Computed values

tetragonal Ta$_3$K$_4$O$_{10}$ in I4/mmm, neutral Vac$_\text{O}$, at the O-rich extreme
functional: r2SCAN
defect formation enthalpy ΔH$_f$: -0.4 eV

tetragonal Al$_2$AgAsSe$_2$ in I$\bar{4}$m2
functional: r2SCAN+rVV10
incompressibility: 66 GPa

tetragonal Zr$_4$Ca$_3$BaO$_{12}$ in P4/mmm
functional: r2SCAN
total magnetic moment per atom: 0.0 Bohr magnetons per atom

Pb2TmSbO6 in C2/c
functional: r2SCANh
remark: 4f levels left out
computed direct gap E$_g$^dir: 3.98 eV
computed SOC-corrected band gap: 3.75 eV

tetragonal ZnCdSe$_2$ in P$\bar{4}$m2
functional: r2SCAN+rVV10
elongation of the equilibrium crystal habit: 1
flatness of the crystal's equilibrium form: 1.02
Wulff area ratio A$_{hkl}$/A$_{total}$ for the dominant form: 67 %
average surface energy of the equilibrium crystal shape: 0.50 J/m2
energy of formation of a 5 nm nanocrystal: -0.659 eV atom⁻¹
Wadell sphericity of the Wulff polyhedron: 0.909

Ni7O8 in Fm-3m
functional: r2SCAN+U
volumetric mass density: 6.27 g/cc
formation energy with respect to competing phases: -15 meV/atom

U2Ni2Sn in P4/mbm
functional: r2SCAN
V/N: 20 A^3/atom

12R-PbI2 in R-3m
functional: r2SCAN+rVV10
enthalpy of formation: -0.7 eV atom⁻¹
measured: PbI2 (P-3m1): formation enthalpy -175.48 kJ/mol (298 K)

tetragonal Mo$_3$W$_5$ (111) surface in P4/mmm
functional: r2SCAN
E$_{surf}$: 3.5 J/m2

orthorhombic BiSbO$_4$ in Pnna
functional: r2SCAN
modulus of rigidity: 56.8 GPa
elastic modulus: 148 GPa

triclinic SnMn$_7$Na$_{32}$O$_{32}$ in P1
functional: r2SCAN+U
incompressibility: 58 GPa

tetragonal Ho$_5$Sb$_4$Se in I4/m
functional: r2SCAN+rVV10
incompressibility: 72 GPa

Nb3AlC in Cmcm, interstitial Cl
functional: r2SCAN
remark: with one C atom pushed out of its site, with the framework broken
Cl binding energy (one added atom): -3.46 eV

orthorhombic Sn$_2$Ca$_3$O$_7$ in Cmc2$_1$
functional: r2SCAN
enthalpy of formation: -2.6 eV atom⁻¹

SbSiTe3 in R-3, (0001) face, against: water
functional: HSE06, as a correction to r2SCAN+rVV10
HSE06-calculated ionization energy (IE): 4.84 eV
electron affinity χ calculated with HSE06: 3.92 eV

monoclinic ZnBaAs$_2$O$_7$ (011) surface in P2$_1$/c
functional: r2SCAN
E$_{surf}$: 0.7 J/m2